Simulation summary

Compound  Space group  Case  Theory  Electron affinity (EA) [eV]
NaCdSb (101)  Pnma  NaSb-terminated, with Na beneath, from the bulk band edges  HSE  3.06
Cu2ZnSnSe3S (1-10)  P1  CuSnSeS-terminated, with ZnSe beneath, from the bulk band edges  HSE  4.56